Calculations on β-Mn2V2O7 in C2/m (+3% uniaxial strain along [100], other dimensions held) with r2SCAN (remark: doubtful) yield a harmonic average of the effective mass of holes over crystal directions of 0.810 m_0.
With PBEsol, we obtain for HfCoNiSi2 in I-4m2 an average DOS within approximately ±0.2 eV of the Fermi level of 0.692 states/eV per atom, a spin polarisation of the electronic states near the Fermi level of 5.25 % and a largest local magnetic moment (spin contribution) of 0.289 Bohr magnetons.